HSE06 run on Ti2TaC (space group #194), P = 15 GPa finished: atomic volume = 13.2 Å³ per atom
rVV10 run on C16H24I4CuN2 (space group #5) finished: minimum optical phonon frequency ω_min at the Γ point (imaginary modes negative) = 24.30 cm^-1
r²SCAN+D3(BJ) run on TiSnTaS6 (space group #156) finished: electronic DOS in a window of about ±0.2 eV centered on the Fermi energy = 0.300 states/eV per atom
HSE06 run on YCu2Sn2 (space group #129), (001) biaxial strain, ε = +1% finished: theoretical band gap E_g = 0.00 eV
OFR2 run on CrHf2NbN4 (space group C2/m) (remark: doubtful: it includes the strain energy of another functional's geometry) finished: ΔE_f = -1.40 eV/atom
r²SCAN run on MoWPt4Si6 (space group #6), (001) biaxial strain, ε = -3% finished: electronic DOS in a window of about ±0.4 eV centered on the Fermi energy = 0.206 states/eV per atom, strain energy per atom = 36.26 meV atom⁻¹, mean in-plane stress (negative in compression) = -13.38 GPa
HSE06 run on Ca2CoBiO6 (space group #12) finished: theoretical lowest direct bandgap = 2.095 eV
r²SCAN run on lanthanum oxyorthosilicate (space group #15), (001) biaxial strain, ε = -3% (remark: doubtful) finished: orientationally averaged effective hole mass (harmonic average) = 2.886 m0